## fluorinated wurtzite ZnO(10-10) with 11.9 F/nm², ligand transfer F* + TaCl5 → Cl* + TaFCl4, which hands Cl to a top Zn atom (originally bonded to 4 F and 1 O), 1.34 nm^2 surface supercell
transition-state theory on r2SCAN+rVV10 results
remark: this method missed its lab check on barriers; a higher saddle may lie on the way; a lower path may exist; the products lie above the transition state; the surface is metastable, as it has a lower form
log10 k<sub>ads</sub>→TS (s⁻¹) at 150 °C, adsorbed state as reactant: 9.2
log10 k<sub>ads</sub>→TS (s⁻¹) at 250 °C, adsorbed state as reactant: 9.9
log10 k<sub>ads</sub>→TS (s⁻¹) at 350 °C, adsorbed state as reactant: 10.4

## orthorhombic RhSi (rhodium silicide) [#62], Rh-site Mo
PBEsol on r2SCAN geometries results
remark: not checked against measurements
solution energy of Mo relative to bulk Mo and bulk Rh: 1.92 eV